Simulation summary

## low quartz (SiO₂), gallium incorporated on the silicon sublattice next to phosphorus incorporated on the silicon sublattice, charge -1, spin 1/2, about C1 symmetry, nucleus: O with 1 P at 1.60 Å and 1 Si at 1.61 Å, 1.6 Å from the atom with the most spin
HSE06 results
remark: this charge is never the stable one
principal ¹⁷O hyperfine value (smallest in size): -22.5 MHz
principal ¹⁷O hyperfine value (middle in size): -22.8 MHz
principal ¹⁷O hyperfine value (largest in size): -35.0 MHz
core-polarization part of the isotropic ¹⁷O hyperfine coupling: 2.47 MHz

## V_O defect in the interface region of a-Al₂O₃ on a-SiO₂, 4.4 Å deep in the a-Al₂O₃ layer measured from interface 1, bonded to 3 Al
HSE06 results
remark: one site in one model
net spin moment (charge state 0): 0.00 μB
shortest distance across the vacancy, Al-Al (charge state 0): 2.58 Å

## gaseous WCp, name: (cyclopentadienyl)tungsten
B2GP-PLYP-D3(BJ)//ωB97X-D3(BJ) results
remark: the doublet is spin-contaminated, so the true gap may differ much; a ground state's spin is unsure; a structure keeps a stray imaginary mode
electronic energy of the doublet relative to the quartet: 0.26 eV

## adlayer of Cp on Mo/N-terminated β-Mo2N(001), simulation cell of 1.62 nm² in the surface plane
r2SCAN+rVV10//rev-vdW-DF2 results
remark: not checked against measurements
mean formation energy per adsorbate (0.6 per nm², against CH4(g) and H2(g)): 4.39 eV
mean formation energy per adsorbate (1.2 per nm², against CH4(g) and H2(g)): 4.39 eV
mean formation energy per adsorbate (1.9 per nm², against CH4(g) and H2(g)): 4.40 eV
mean formation energy per adsorbate (2.5 per nm², against CH4(g) and H2(g)): 4.57 eV
mean formation energy per adsorbate (3.1 per nm², against CH4(g) and H2(g)): 4.72 eV
mean formation energy per adsorbate (3.7 per nm², against CH4(g) and H2(g)): 4.84 eV

## CHCHCHCHC* + O* → CCHCHCHC* + OH* step on the (0001) surface of Co
optB88-vdW//rev-vdW-DF2 results
remark: not checked against measurements
reaction energy (each species adsorbed separately): -0.12 eV

## amorphous Si₃N₄ film surface with NH₂ and NH site densities of 4.3 and 4.3 nm⁻², respectively, reaction Ru(tmm)(CO)3 → Ru(tmm)(CO)2* + CO (Ru(tmm)(CO)3 = tricarbonyl(trimethylenemethane)ruthenium) at a full inhibitor layer of butyltrihydroxysilane (bound by Si(nBu)(OH)3 + NH2* → SiC4H11O3* + NH3; 3.4 per nm²), surface cell area 1.16 nm², p = 10 Pa
transition-state theory on optB88-vdW//r2SCAN+rVV10 results
remark: not checked against measurements; from a constrained structure, not a true saddle; its edge-sharing tetrahedra may be unusually reactive; one patch of a glass that a learned potential made; the final products' energy is unknown; the slab has a lower form; with estimated vibrations
log10 of the net rate per site in s⁻¹, ignoring competing reactions (150 °C): -46.9
log10 of the net rate per site in s⁻¹, ignoring competing reactions (250 °C): -38.0
log10 of the net rate per site in s⁻¹, ignoring competing reactions (350 °C): -31.9

## Ge (Fd-3m), in tension along [110], other stresses relaxed
r2SCAN results
transverse strain (along [001], at 15% tensile strain): -6.2 %
transverse strain (along [001], at 17.5% tensile strain): -7.6 %
transverse strain (along [001], at 20% tensile strain): -9.6 %
transverse strain (along [001], at 22.5% tensile strain): -11.6 %
transverse strain (along [001], at 25% tensile strain): -13.8 %
transverse strain (along [001], at 27.5% tensile strain): -16.3 %

## gaseous LuF2⁻, singlet, anion of: lutetium difluoride
ωB97X-D3(BJ) results
harmonic wavenumber (mode 1 of 3 in ascending order): 102 cm-1
harmonic wavenumber (mode 2 of 3 in ascending order): 499 cm-1
harmonic wavenumber (mode 3 of 3 in ascending order): 518 cm-1

## reaction TiCl4* + Si* → TiCl3* + SiCl* on Si-terminated TiSi(210) (axes b < c < a)
RPBE//rev-vdW-DF2 results
remark: this method puts whole depositions too far uphill
reaction energy (each species adsorbed separately): 0.05 eV

## substitutional Ru on the W site in amorphous Ru₄₆W₂₈N₂₆, averaged over sites
r2SCAN results
remark: not checked against measurements; a learned potential made the glass; only 2 sites gave a value; sites were chosen for an easy hop of the host's atom
binding energy to a neighbouring W vacancy (positive if they attract): 0.01 eV

## C54 TiSi2(001) / 7 atomic planes of Ta-terminated rock-salt TaN(111) / C54 TiSi2(001) junction, bottom/middle/top, coincidence cell of 3:7:3 surface cells, strained by ≤ 0.4%, close-packed rows at 18° (middle vs bottom) and 18° (top vs middle), c > b > a
r2SCAN results
remark: an idealized interface; a lower structure may exist
interlayer spacing (between the TaN and the upper TiSi2): 2.26 Å
shortest N-Si distance (between the TaN and the upper TiSi2): 3.44 Å
shortest N-Ti distance (between the TaN and the upper TiSi2): 3.78 Å
shortest Ta-Si distance (between the TaN and the upper TiSi2): 2.45 Å
shortest Ta-Ti distance (between the TaN and the upper TiSi2): 2.68 Å

## gaseous GeMe(OMe)3, name: trimethoxy(methyl)germane
binary-encounter-Bethe (BEB) theory on Hartree-Fock orbitals with an ωB97M-V threshold results
remark: not checked against measurements
electron-impact ionization rate coefficient (Maxwellian electrons, kT = 2 eV): 2.1e-16 m³/s
electron-impact ionization rate coefficient (Maxwellian electrons, kT = 3 eV): 2.1e-15 m³/s
electron-impact ionization rate coefficient (Maxwellian electrons, kT = 5 eV): 1.7e-14 m³/s
electron-impact ionization rate coefficient (Maxwellian electrons, kT = 10 eV): 1e-13 m³/s